DFT results

[G0W0 with spin-orbit coupling] WBe3N4 (space group Pmn21, #31): theoretical band gap E_g = 4.40 eV
[r²SCAN] NiC4N6 (space group P42/mnm): equilibrium crystal shape (ECS) elongation = 4.04, flatness of the Wulff polyhedron = 1, relative area of the most exposed facet family in the Wulff construction = 57 %, area-averaged γ of the equilibrium crystal shape (ECS) = 0.21 J m⁻², formation energy ΔE_f for a 5 nm crystallite = 0.345 eV atom⁻¹, sphericity of the Wulff shape = 0.75
[r²SCAN] NiBe3Zn2 (space group R-3m): net magnetic moment μ = 0.00 μB per atom
[r2SCAN+U] CuBaLiF6 (space group P312, #149): atomic volume = 14.4 Å³/atom
[r2SCAN+rVV10] Co2Te2BrCl (space group Pmm2): atomic volume = 22.3 Å³/atom
[the study of a defect (r2SCAN, against HSE06's band edges)] BP (space group P63mc), interstitial H: defect formation energy E_f (E_F at midgap, most favorable chemical potentials) = 3.44 eV
[r2SCAN+rVV10] Sn4Cu4YCa2K2 (space group R-3m, #166): net magnetic moment μ = 0.00 μB per atom
[r2SCAN+rVV10] LiLaYTiO5Cl (space group P4/nmm): atomic volume = 13.8 Å³/atom
[r²SCAN] Cr3In2O12 (space group P21/c, #14), (001) facet, no spin: ionization energy = 8.17 eV
[r2SCAN+D4] Sb8Te (space group P-3m1, #164), (10-12) facet: E_surf = 0.27 J m⁻²
[the study of doping limits (r2SCAN, against HSE06's band edges)] AlIn2Mg4CuAgLiS10 (space group P21, #4): CBM energy minus n-type Fermi-level pinning energy = 0.77 eV, p-type doping limit above the VBM = 0.80 eV, min(n-type doping limit below CBM, p-type doping limit above VBM) = 0.77 eV
[r²SCAN] Mo2AlLiN4 (space group Pnnm, #58), (010) facet: E_vac − E_F = 3.19 eV
[r2SCAN+rVV10] defect chalcopyrite Al2ZnTe4: theoretical band gap E_g = 2.05 eV
[r2SCAN+rVV10] (CPSF6)(C2PF6)(C2SF6)14 (space group P1): atomic volume = 13.0 Å³/atom
[r²SCAN] Fe2MnB (space group Pnma, #62), (301) facet: E_vac − E_F = 4.25 eV
[r²SCAN] Cu3AuGaAl3O8 (space group R-3m): net magnetic moment μ = 0.00 μB per atom